First-principles data

Within HSE06 hybrid DFT, Rb2VOF5 (Imm2) is found to have a calculated least direct gap of 4.99 eV.
Within HSE06 hybrid DFT, hexagonal thallium scandium sulfide TlScS$_2$ (P6$_3$/mmc, no. 194) is found to have a calculated least direct gap of 2.68 eV.
Within DD-r2SCANH with spin-orbit coupling, orthorhombic KSrVO$_4$ (potassium strontium vanadate) (Pnma, no. 62) is found to have an excess of the least direct gap over the band gap by DD-r2SCANH of 0.00 eV.
ZrAl4C4 (P-3m1) was studied in r2SCAN meta-GGA, where its density equals 3.86 g/cm³, its energy above competing phases equals 19 meV/atom, its cohesive energy equals 6.00 eV/atom and its states at Fermi level equals 0.08 per eV per atom.
Within HSE06 hybrid DFT, tetragonal lithium silver indium telluride LiAgIn$_2$Te$_4$ (I$\bar{4}$, no. 82) is found to have a calculated least direct gap of 1.64 eV.
Within r2SCAN meta-GGA, rhombohedral bismuth mercury fluoride Bi$_2$HgF$_8$ (R$\bar{3}$m, no. 166) is found to have a volume of 13 Å³/atom.
orthorhombic potassium magnesium iron fluoride K$_2$MgFeF$_6$ (Immm, no. 71) was studied in r2SCAN+U (remark: the magnetic order is undecided), where its magnetic moment equals 0.0 μB/atom.
Within HSE06 hybrid DFT, orthorhombic LaSbTe (Pnma, no. 62) is found to have a calculated band gap of 0.0 eV.